Calculated properties

| Formula | Case | Method | Remark | Result |
|---|---|---|---|---|
| (100) surface of MgO, initially bare, where 11.4 O per nm² are each replaced by 2 F | recoil ejection of O from the surface, kick along the outward normal to the O atom, which has 4 O-Mg bonds to the surface and lies 2.09 Å below the highest atom, 1.41 nm² cell at 0 K | r2SCAN molecular dynamics | not checked against measurements | residual outward E$_{k}$ of escaped O (est., E$_{recoil}$ = 13.98 eV) 0.23 eV |
| initially bare cubic TaN(100), then modified (N replaced by O: 1.3 per nm²) | recoil ejection of O from the surface, kick along the outward normal to the O atom, which has 1 O-Ta bond to the surface and is outermost, 0.77 nm² cell at 0 K | r2SCAN molecular dynamics | not checked against measurements | residual outward E$_{k}$ of escaped O (est., E$_{recoil}$ = 9.049 eV) 0.10 eV; residual outward E$_{k}$ of escaped O (est., E$_{recoil}$ = 12.59 eV) 3.79 eV |